Computed values

When cleavage fracture on (110) planes in indium phosphide [F-43m] (interlayer spacing 2.09 Å at the cut, mixed In/P termination on both faces) is calculated with r²SCAN (remark: not checked against measurements), the relaxed W_sep (1×1 cell, total for the two surfaces) is 1.44 J/m2, the unrelaxed work of separation (both surfaces combined) is 2.26 J/m2, the peak tensile stress in unrelaxed cleavage is 14.4 GPa, the opening displacement at peak traction is 0.64 Å and the unrelaxed cleavage energy per broken bond is 1.74 eV.

We ran r²SCAN+rVV10 on cleavage fracture on (0001) planes in antimony telluride [R-3m] (tetradymite structure, cut between atomic planes 2.98 Å apart, with Te outermost on both sides) (remark: not checked against measurements) and found that its relaxed W_sep (1×1 cell, total for the two surfaces) is 0.322 J/m2, its unrelaxed work of separation (both surfaces combined) is 0.323 J/m2, its peak tensile stress in unrelaxed cleavage is 1.31 GPa and its opening displacement at peak traction is 0.96 Å.

When cleavage through a sheet of Ge on Fe sites in the (110) plane of Fe [Im-3m] (4.55 Ge per nm² or 1 per 4 primitive cells of the plane, neutral cell, cut between atomic planes 1.97 Å apart) is calculated with RPBE on rescaled PBEsol geometries (remark: not checked against measurements), the relaxed work of separation W_sep (both surfaces combined) is 3.65 J/m2.

We ran r²SCAN on cleavage fracture on (10-10) planes in zinc oxide [P63mc] (B4 structure, cut through a 1.87 Å interplanar gap, each side ending in Zn and O atoms) (remark: not checked against measurements) and found that its relaxed W_sep (1×1 cell, total for the two surfaces) is 2.21 J/m2, its unrelaxed work of separation (both surfaces combined) is 2.92 J/m2, its peak tensile stress in unrelaxed cleavage is 23.3 GPa, its opening displacement at peak traction is 0.45 Å and its unrelaxed cleavage energy per broken bond is 1.54 eV.

We ran r²SCAN+rVV10 on r²SCAN geometries on cleavage fracture on (110) planes in platinum [Fm-3m] (stepped fracture surface, lateral cell size 2.79 Å by 7.88 Å) (remark: not checked against measurements) and found that its ideal work of separation to form two relaxed surfaces in the most favorable configuration found with r2SCAN is 4.66 J/m2.

When cleavage on the (311) plane of Si [Fd-3m] (cut between atomic planes 0.41 Å apart) is calculated with r²SCAN+rVV10 on r²SCAN geometries (remark: not checked against measurements), the relaxed W_sep (1×1 cell, total for the two surfaces) is 3.82 J/m2, the unrelaxed work of separation (both surfaces combined) is 4.83 J/m2 and the ideal cleavage strength (rigid separation, estimated at the opening where the r2SCAN stress peaks) is 29.7 GPa.

When (111) cleavage through a layer of substitutional In on Al sites in aluminum [Fm-3m] (In coverage 3.63 atoms nm⁻² or 1 per 4 primitive 1×1 cells, no net cell charge, cleavage through a 2.30 Å interlayer gap) is calculated with r²SCAN+rVV10 on r²SCAN geometries (remark: not checked against measurements), the relaxed work of separation W_sep (both surfaces combined) is 1.686 J/m2.

We ran HSE06 on r²SCAN geometries on cleavage fracture on (110) planes in carbon [Fd-3m] (stepped fracture surface, lateral cell size 2.52 Å by 7.12 Å) (remark: not checked against measurements) and found that its ideal work of separation to form two relaxed surfaces in the most favorable configuration found with r2SCAN is 10.86 J/m2.

We ran RPBE on rescaled r²SCAN geometries on (111) cleavage through a layer of substitutional Rh on Cu sites in copper [Fm-3m] (Rh coverage 4.52 atoms nm⁻² or 1 per 4 primitive 1×1 cells, no net cell charge, cleavage through a 2.06 Å interlayer gap) (remark: not checked against measurements) and found that its relaxed work of separation W_sep (both surfaces combined) is 2.38 J/m2.

We ran r²SCAN+rVV10 on r²SCAN geometries on cleavage fracture on (110) planes in calcium fluoride [Fm-3m] (C1 (fluorite) structure, split between adjacent atomic planes spaced 1.92 Å, Ca and F in the top layer of each half) (remark: not checked against measurements) and found that its relaxed W_sep (1×1 cell, total for the two surfaces) is 1.713 J/m2, its unrelaxed work of separation (both surfaces combined) is 1.97 J/m2 and its ideal cleavage strength (rigid separation, estimated at the opening where the r2SCAN stress peaks) is 13.2 GPa.

When cleavage on the (100) plane of IrAl [Pm-3m] (cut between atomic planes 1.50 Å apart, with Al outermost on one side and Ir on the other) is calculated with r²SCAN (remark: not checked against measurements), the relaxed W_sep (1×1 cell, total for the two surfaces) is 6.51 J/m2, the unrelaxed work of separation (both surfaces combined) is 7.03 J/m2, the peak tensile stress in unrelaxed cleavage is 37.4 GPa, the opening displacement at peak traction is 0.67 Å and the unrelaxed cleavage energy per broken bond is 0.65 eV.

When (0001) cleavage through a layer of substitutional Nb on Co sites in cobalt [P63/mmc] (Nb coverage 4.78 atoms nm⁻² or 1 per 4 primitive 1×1 cells, no net cell charge, cleavage through a 1.98 Å interlayer gap) is calculated with r²SCAN+rVV10 on rescaled PBEsol geometries (remark: not checked against measurements), the relaxed work of separation W_sep (both surfaces combined) is 4.92 J/m2.

We ran PBEsol on rescaled r²SCAN geometries on cleavage fracture on (110) planes in niobium carbide [Fm-3m] (stepped fracture surface, lateral cell size 4.48 Å by 6.34 Å) (remark: not checked against measurements; may be of another magnetic state; may depend on the slab's thickness) and found that its ideal work of separation to form two relaxed surfaces in the most favorable configuration found with r2SCAN is 5.16 J/m2.

When cleavage fracture on (0001) planes in silicon nitride [P63/m] (β-Si3N4 type, cleavage between atomic layers 1.45 Å apart, mixed Si/N termination on both faces) is calculated with HSE06 on r²SCAN geometries (remark: not checked against measurements; may depend on the slab's thickness), the relaxed W_sep (1×1 cell, total for the two surfaces) is 5.48 J/m2.

When cleavage fracture on (110) planes in iron monoaluminide [Pm-3m] (interlayer spacing 2.01 Å at the cut, mixed Fe/Al termination on both faces) is calculated with RPBE on rescaled r²SCAN geometries (remark: not checked against measurements), the relaxed W_sep (1×1 cell, total for the two surfaces) is 4.10 J/m2, the unrelaxed work of separation (both surfaces combined) is 4.39 J/m2 and the ideal cleavage strength (rigid separation, estimated at the opening where the r2SCAN stress peaks) is 31.6 GPa.

When cleavage fracture on (0001) planes in zinc [P63/mmc] (split where the atomic layer spacing is 2.46 Å) is calculated with PBEsol on rescaled r²SCAN geometries (remark: not checked against measurements), the relaxed W_sep (1×1 cell, total for the two surfaces) is 0.931 J/m2, the unrelaxed work of separation (both surfaces combined) is 0.926 J/m2 and the ideal cleavage strength (rigid separation, estimated at the opening where the r2SCAN stress peaks) is 6.04 GPa.

When cleavage fracture on (001) planes in niobium trialuminide [I4/mmm] (D022 structure, cut between atomic planes 2.14 Å apart, with Al outermost on one side and Nb and Al on the other) is calculated with r²SCAN+rVV10 on r²SCAN geometries (remark: not checked against measurements; may depend on the slab's thickness), the relaxed W_sep (1×1 cell, total for the two surfaces) is 4.90 J/m2.

We ran r²SCAN on cleavage fracture on (103) planes in tungsten disilicide [I4/mmm] (C11b structure, cleaved between layers 2.00 Å apart, both surfaces terminated by W and Si) (remark: not checked against measurements) and found that its relaxed W_sep (1×1 cell, total for the two surfaces) is 5.16 J/m2, its unrelaxed work of separation (both surfaces combined) is 5.49 J/m2, its peak tensile stress in unrelaxed cleavage is 47.4 GPa, its opening displacement at peak traction is 0.52 Å and its unrelaxed cleavage energy per broken bond is 0.76 eV.

When cleavage fracture on (10-11) planes in silica [P3121] (α-quartz polymorph, O/O terminations, corrugated fracture surfaces overlapping by 0.76 Å along the plane normal) is calculated with r²SCAN (remark: not checked against measurements; the slab may have begun to change phase, so it may depend on the thickness; the indices depend on the axes' setting, which may be turned 180° about c from the usual one), the relaxed W_sep (1×1 cell, total for the two surfaces) is 2.29 J/m2.

When cleavage fracture on (110) planes in molybdenum [Im-3m] (split where the atomic layer spacing is 2.23 Å) is calculated with PBEsol on rescaled r²SCAN geometries (remark: not checked against measurements), the relaxed W_sep (1×1 cell, total for the two surfaces) is 6.24 J/m2, the unrelaxed work of separation (both surfaces combined) is 6.41 J/m2 and the ideal cleavage strength (rigid separation, estimated at the opening where the r2SCAN stress peaks) is 40.2 GPa.

When cleavage fracture on (001) planes in titanium disilicide [Fddd] (C54 cell with b < a < c, bulk layer spacing d = 2.13 Å at the cleavage plane, two mixed Ti–Si surfaces) is calculated with r²SCAN+rVV10 on r²SCAN geometries (remark: not checked against measurements), the relaxed W_sep (1×1 cell, total for the two surfaces) is 4.49 J/m2, the unrelaxed work of separation (both surfaces combined) is 4.53 J/m2 and the ideal cleavage strength (rigid separation, estimated at the opening where the r2SCAN stress peaks) is 36.6 GPa.

When cleavage fracture on (0001) planes in silicon carbide [P63mc] (4H, interlayer spacing 1.89 Å at the cut, complementary Si- and C-terminated faces) is calculated with r²SCAN (remark: not checked against measurements; may depend on the slab's thickness), the relaxed W_sep (1×1 cell, total for the two surfaces) is 6.99 J/m2, the unrelaxed work of separation (both surfaces combined) is 7.50 J/m2 and the unrelaxed cleavage energy per broken bond is 3.84 eV.

When cleavage fracture on (211) planes in sodium chloride [Fm-3m] (stepped fracture surface, lateral cell size 7.92 Å by 9.69 Å) is calculated with r²SCAN (remark: not checked against measurements), the ideal work of separation to form two relaxed surfaces in the most favorable configuration found with r2SCAN is 0.914 J/m2.

We ran PBEsol on rescaled r²SCAN geometries on cleavage fracture on (11-20) planes in ruthenium [P63/mmc] (split where the atomic layer spacing is 1.35 Å) (remark: not checked against measurements; may be of another magnetic state) and found that its relaxed W_sep (1×1 cell, total for the two surfaces) is 7.77 J/m2, its unrelaxed work of separation (both surfaces combined) is 7.94 J/m2 and its ideal cleavage strength (rigid separation, estimated at the opening where the r2SCAN stress peaks) is 47.7 GPa.

When cleavage fracture on (10-10) planes in tungsten carbide [P-6m2] (structure type: WC, bulk layer spacing at the cut: 1.68 Å, terminations of the two faces: C/W) is calculated with r²SCAN (remark: not checked against measurements), the relaxed W_sep (1×1 cell, total for the two surfaces) is 7.42 J/m2, the unrelaxed work of separation (both surfaces combined) is 8.62 J/m2, the peak tensile stress in unrelaxed cleavage is 67.5 GPa, the opening displacement at peak traction is 0.52 Å and the unrelaxed cleavage energy per broken bond is 2.22 eV.

We ran PBEsol on rescaled r²SCAN geometries on cleavage fracture on (100) planes in titanium carbide [Fm-3m] (interlayer spacing 2.16 Å at the cut, mixed Ti/C termination on both faces) (remark: not checked against measurements) and found that its relaxed W_sep (1×1 cell, total for the two surfaces) is 3.79 J/m2, its unrelaxed work of separation (both surfaces combined) is 4.08 J/m2 and its ideal cleavage strength (rigid separation, estimated at the opening where the r2SCAN stress peaks) is 34.0 GPa.

When cleavage fracture on (101) planes in diplatinum silicide [I4/mmm] (cut between atomic planes 1.64 Å apart, with Pt outermost on both sides) is calculated with PBEsol on rescaled r²SCAN geometries (remark: not checked against measurements), the relaxed W_sep (1×1 cell, total for the two surfaces) is 3.04 J/m2, the unrelaxed work of separation (both surfaces combined) is 3.53 J/m2 and the ideal cleavage strength (rigid separation, estimated at the opening where the r2SCAN stress peaks) is 26.3 GPa.

We ran RPBE on rescaled r²SCAN geometries on (111) cleavage through a layer of substitutional In on Au sites in gold [Fm-3m] (In coverage 3.39 atoms nm⁻² or 1 per 4 primitive 1×1 cells, no net cell charge, cleavage through a 2.38 Å interlayer gap) (remark: not checked against measurements) and found that its relaxed work of separation W_sep (both surfaces combined) is 0.832 J/m2.

We ran PBEsol on rescaled r²SCAN geometries on cleavage fracture on (311) planes in cobalt disilicide [Fm-3m] (CaF2-type, cut across a 0.40 Å interplanar gap to give one Co- and one Si-terminated surface) (remark: not checked against measurements; may be of another magnetic state) and found that its relaxed W_sep (1×1 cell, total for the two surfaces) is 4.32 J/m2, its unrelaxed work of separation (both surfaces combined) is 4.94 J/m2 and its ideal cleavage strength (rigid separation, estimated at the opening where the r2SCAN stress peaks) is 30.6 GPa.

We ran PBEsol on rescaled r²SCAN geometries on cleavage fracture on (210) planes in magnesium oxide [Fm-3m] (cut between atomic planes 0.94 Å apart, with Mg and O outermost on both sides, reconstructed in a cell of 4.20 × 9.38 Å) (remark: not checked against measurements) and found that its ideal work of separation to form two relaxed surfaces in the most favorable configuration found with r2SCAN is 3.03 J/m2.

When cleavage on the (112) plane of MoSi2 [I4/mmm] (C11b structure, cut between atomic planes 0.67 Å apart, with Si outermost on both sides) is calculated with PBEsol on rescaled r²SCAN geometries (remark: not checked against measurements), the relaxed W_sep (1×1 cell, total for the two surfaces) is 5.55 J/m2, the unrelaxed work of separation (both surfaces combined) is 6.02 J/m2 and the ideal cleavage strength (rigid separation, estimated at the opening where the r2SCAN stress peaks) is 44.1 GPa.

We ran GGA-PBEsol on the fcc Al(111) / about 10 Å of melt-quenched TaN / fcc Al(111) junction (the lowest in energy of 3 small samples, listed from the bottom up, close-packed rows parallel, the two leads twinned) (remark: the same calculation in r2SCAN missed its lab check; a learned potential made the glass; the film is partly ordered; the parted faces rebuild) and found that its W_sep (relaxed) at the weakest rigid cut is 1.64 J/m2.